We ran HSE06 on orthorhombic magnesium nickel oxide (MgNiO2) (space group Pmmm) (-4.5% uniaxial strain along [001]) and found that its average volume per atom is 8.9 A^3/atom. When MnFeB2 (space group Amm2) (+3% biaxial strain in the (001) plane) is calculated with MACE-MPA-0 (machine-learned potential), the average volume per atom is 8.1 A^3/atom. We ran B1WC on stannite-type SnCdCu2S4 and found that its average volume per atom is 20.7 A^3/atom. We ran GGA-PBEsol on LaY2Ga (space group Pmm2) and found that its average volume per atom is 27.4 A^3/atom. We ran GGA-PBEsol on orthorhombic Fe-Ni compound FeNi4 (space group Immm) and found that its average volume per atom is 10.5 A^3/atom. When orthorhombic AsNO (space group I212121) is calculated with BEEF-vdW, the average volume per atom is 15.5 A^3/atom. We ran GGA-PBEsol on orthorhombic Ti-W-Pd compound Ti2WPd (space group Immm) and found that its average volume per atom is 15.1 A^3/atom. We ran HSE06 on rhombohedral ordered GaP0.6Sb0.4 (space group R3m) (-0.8% uniaxial strain along [11-20]) and found that its average volume per atom is 23.5 A^3/atom. When cubic Rh-Zn-Cu compound RhZnCu4 (space group F-43m) is calculated with vdW-DF-cx, the average volume per atom is 12.4 A^3/atom. When Hf7Ir (space group I4/mmm) is calculated with HSE06, the average volume per atom is 20.8 A^3/atom. We ran r²SCAN on cubic Ru-Rh compound RuRh7 (space group Fm-3m) and found that its average volume per atom is 13.7 A^3/atom. When hexagonal Ni3Pt3Ge2Si (space group P-62m) is calculated with SG4, the average volume per atom is 13.1 A^3/atom. When GeSi2C3 (space group P3m1) is calculated with GGA-PBEsol, the average volume per atom is 10.8 A^3/atom. We ran r²SCAN on trigonal AlLiRbCsH6 (space group P3m1) and found that its average volume per atom is 15.5 A^3/atom. We ran r2SCAN+SOC on orthorhombic Nb2Hf2CN3 (space group Cmmm) and found that its average volume per atom is 11.4 A^3/atom. We ran r2SCAN+SOC on tetragonal ordered Hf0.5Zr1.5Pd (space group P4mm) and found that its average volume per atom is 19.8 A^3/atom. We ran MACE-MPA-0 (machine-learned potential) on orthorhombic Hf-V-In compound Hf3V2In (space group Cmmm) and found that its average volume per atom is 19.2 A^3/atom. When rhombohedral Y-Cu-Zn-Al compound YCuZnAl (space group R3m) is calculated with LDA, the average volume per atom is 17.4 A^3/atom. When elpasolite CuKCs2F6 (-1.6% biaxial strain in the (111) plane) is calculated with HSE12, the average volume per atom is 17.9 A^3/atom. When tetragonal In3AgSb2Te2 (space group P-4m2) is calculated with optB86b-vdW, the average volume per atom is 34.8 A^3/atom. When orthorhombic Ta-Ga compound Ta3Ga4 (space group Immm) is calculated with HSE12, the average volume per atom is 16.1 A^3/atom. When trigonal palladium platinum silver sulfide (Pd3PtAg2S6) (space group P-3m1) is calculated with r²SCAN, the average volume per atom is 18.6 A^3/atom. When W2Rh2CuAl3 (space group P4mm) is calculated with PET-MAD-S 1.6 (machine-learned potential), the average volume per atom is 14.3 A^3/atom. When tetragonal hafnium telluride (Hf3Te2) (space group I4/mmm) (+1.5% uniaxial strain along [100]) is calculated with LDA, the average volume per atom is 23.3 A^3/atom.